{"formula": "Ge", "case": "Ir_Ge defect, uncharged, spin magnetic moment 1 μB", "xc": "HSE06 hybrid DFT", "remark": "from a small supercell, whose images affect the defect strongly", "on-site force constant of Ir (softest direction) [eV/Å²]": 16.4, "on-site force constant of Ir (intermediate direction) [eV/Å²]": 16.4, "on-site force constant of Ir (stiffest direction) [eV/Å²]": 18.3}